{"formula": "nitrogen substituting for oxygen in amorphous indium gallium zinc oxide (In:Ga:Zn = 2:1:3)", "case": "at an O site originally bonded to In at 2.10 Å, In at 2.10 Å, Zn at 2.17 Å, In at 2.26 Å", "xc": "DFT (r2SCAN)", "remark": "a learned potential made the glass; not checked against measurements, and a related check on crystals missed; a single hole may be bound too weakly; one site in one model", "(+1/0) defect level below the bottom of the conduction band [eV]": 0.47, "(0/−1) defect level below the bottom of the conduction band [eV]": 0.21, "(+1/0) defect level above the top of the valence band [eV]": 0.72, "(0/−1) defect level above the top of the valence band [eV]": 0.99}
{"formula": "F_O defect in melt-quenched amorphous InGaZnO4 (quench rate: 270 K/ps)", "case": "at an O site originally bonded to Ga at 1.82 Å, In at 2.14 Å, In at 2.32 Å", "xc": "DD-PBE0", "remark": "a learned potential made the glass; not checked against measurements; one site in one model", "(+1/−1) defect level below the bottom of the conduction band [eV]": -0.34}